the barium nickel zinc arsenide BaNiZnAs2 in I-4m2, tetragonal was studied in SevenNet-l3i5 (machine-learned potential) (remark: without LO-TO splitting), where its highest zone-center phonon frequency equals 187 cm-1.
ordered Si0.25Ge0.75 in R3m, rhombohedral (biaxial ε_∥ = +3%, (0001) plane) was studied in Tersoff (force field) (remark: without LO-TO splitting), where its highest zone-center phonon frequency equals 420 cm-1.
Within PET-OMat-S (machine-learned potential), RuPSe in P21/c (+0.75% biaxial strain in the (001) plane) (remark: without LO-TO splitting) is found to have a highest zone-center phonon frequency of 366 cm-1.
Within DFT (r2SCAN), Al2Ga2As3Sb in C2, monoclinic (remark: without LO-TO splitting) is found to have a highest zone-center phonon frequency of 354 cm-1.
Within DFT (PBEsol), the scandium aluminum nitride Sc6AlN7 in Immm, orthorhombic (biaxial ε_∥ = +1.6%, (001) plane) (remark: without LO-TO splitting) is found to have a highest zone-center phonon frequency of 674 cm-1.
In4PAs3 in Pm was studied in DFT (r2SCAN) (remark: without LO-TO splitting), where its highest zone-center phonon frequency equals 305 cm-1.
Within hybrid DFT (HSE06), V4NbC4 in I4/m (remark: without LO-TO splitting) is found to have a highest zone-center phonon frequency of 733 cm-1.
Within DFT (r2SCAN), YGaN2 in P2/m (on the lattice of ScGaN2) (remark: without LO-TO splitting) is found to have a highest zone-center phonon frequency of 847 cm-1.
Within PET-MAD-S 1.6 (machine-learned potential), In3Pd3Pt3Sc2Zr in Imm2, orthorhombic ((100) in-plane biaxial strain of +2%, no out-of-plane cell relaxation) (remark: without LO-TO splitting) is found to have a highest zone-center phonon frequency of 198 cm-1.
Within DFT (PBEsol), In4GaP3Bi2 in Imm2 (remark: without LO-TO splitting) is found to have a highest zone-center phonon frequency of 298 cm-1.
the hafnium iridium antimonide HfIrSb in F-43m, cubic (constrained to the TiIrSb lattice) was studied in hybrid DFT (HSE06) (remark: without LO-TO splitting), where its highest zone-center phonon frequency equals 211 cm-1.
ScTiSnN in P63mc was studied in DFT (PBEsol) (remark: without LO-TO splitting), where its highest zone-center phonon frequency equals 538 cm-1.
Within PET-OMat-S (machine-learned potential), the titanium niobium vanadium nitride TiNbV2N4 in P3m1, trigonal (remark: without LO-TO splitting) is found to have a highest zone-center phonon frequency of 695 cm-1.
the magnesium cadmium sulfide MgCd2S3 in Immm, orthorhombic (+4.5% shear, axes [010] and [001]) was studied in DFT (r2SCAN) (remark: without LO-TO splitting), where its highest zone-center phonon frequency equals 263 cm-1.
Within DFT (r2SCAN), Ti2CuGe in P4/mmm (-1% biaxial strain in the (001) plane) (remark: without LO-TO splitting) is found to have a highest zone-center phonon frequency of 332 cm-1.
MgGeN2 in R-3m was studied in DFT (r2SCAN) (remark: without LO-TO splitting), where its highest zone-center phonon frequency equals 700 cm-1.
Mo2WS2Se4 in Cm, monoclinic was studied in rVV10 (remark: without LO-TO splitting), where its highest zone-center phonon frequency equals 386 cm-1.
Within PET-OMat-S+D3(BJ) (machine-learned potential), AlBr2I in P-1 (at 6 GPa) (remark: without LO-TO splitting) is found to have a highest zone-center phonon frequency of 438 cm-1.
intermetallic Ta2MoCo in P4/mmm, tetragonal was studied in EAM (force field) (remark: without LO-TO splitting), where its highest zone-center phonon frequency equals 211 cm-1.
ZrSnSSe3 in P3m1 was studied in vdW-DF (remark: without LO-TO splitting), where its highest zone-center phonon frequency equals 282 cm-1.
Within hybrid DFT (HSE06), Zn2Ga2O5 in R3m (+3% biaxial strain in the (10-10) plane) (remark: without LO-TO splitting) is found to have a highest zone-center phonon frequency of 690 cm-1.
Within DFT (PBEsol), intermetallic TiTaW4 in Cmmm, orthorhombic (remark: without LO-TO splitting) is found to have a highest zone-center phonon frequency of 267 cm-1.
the niobium oxide Nb2O5 in C2/m, monoclinic (uniaxially strained by +1.6% along [100]) was studied in DFT (PBEsol) (remark: without LO-TO splitting), where its highest zone-center phonon frequency equals 948 cm-1. Measurements on unstrained Nb2O5 (N, C2/m) find a highest zone-centre phonon of 995 cm⁻¹ (298 K).
the magnesium nitride Mg3N2 in P63/mmc, hexagonal was studied in DFT (PBEsol) (remark: without LO-TO splitting), where its highest zone-center phonon frequency equals 669 cm-1.
intermetallic ScGa2 in Cmcm, orthorhombic was studied in hybrid DFT (HSE06) (remark: without LO-TO splitting), where its highest zone-center phonon frequency equals 276 cm-1.
Within GFN1-xTB (tight binding), laitakarite (Bi4Se3) in R-3m (+2% biaxial strain in the (0001) plane) (remark: without LO-TO splitting) is found to have a highest zone-center phonon frequency of 185 cm-1.
intermetallic BaSrAgBi in F-43m, cubic was studied in DFT (r2SCAN) (remark: without LO-TO splitting), where its highest zone-center phonon frequency equals 97 cm-1.
ScCd3AlO6 in R3m (at 12 GPa) was studied in MACE-MPA-0 (machine-learned potential) (remark: without LO-TO splitting), where its highest zone-center phonon frequency equals 691 cm-1.
ordered Al0.25In0.75S in Pm-3m, cubic was studied in DFT-LDA (remark: without LO-TO splitting), where its highest zone-center phonon frequency equals 248 cm-1.
Within DFT (PBEsol), ramsdellite TiO2 in Pnma, orthorhombic (P = 10 GPa) (remark: without LO-TO splitting) is found to have a highest zone-center phonon frequency of 902 cm-1. As measured, TiO2 (rutile, P42/mnm) at ambient pressure has a highest zone-centre phonon of 826 cm⁻¹ (B2g, highest Raman-active mode).
Within DFT (PBEsol), AuAsO4 in C2/c, monoclinic (remark: doubtful: it relaxed to a cell whose proportions differ from the given one's by over 8%; without LO-TO splitting) is found to have a highest zone-center phonon frequency of 832 cm-1.
Within PET-MAD-S 1.6+D3(BJ) (machine-learned potential), As2S3 in Pmn21, orthorhombic (remark: without LO-TO splitting) is found to have a highest zone-center phonon frequency of 382 cm-1.